{"formula": "Cs2LaReN4", "sg": "P21", "case": "temperature: 300", "xc": "Boltzmann equation in r2SCAN", "mean relative spectral width of the phonon modes at room temperature from Boltzmann transport theory at the r²SCAN level [%]": 8.92}
{"formula": "LiAlP₂S₆", "sg": "R3, #146", "xc": "r2SCAN with the gap of HSE06, with independent particles", "highest principal refractive index n_max (λ → ∞)": 2.55, "single-oscillator energy E0 [eV]": 6.7}
{"formula": "Cu2Mg2Hg3CdGa2Te10", "sg": "C2", "case": "(010) surface", "xc": "r2SCAN", "specific surface energy [J/m²]": 0.16}
{"formula": "Ni2SbAs", "sg": "P-6m2", "case": "(10-10) surface, no spin", "xc": "r2SCAN+rVV10", "specific surface energy [J/m²]": 1.13}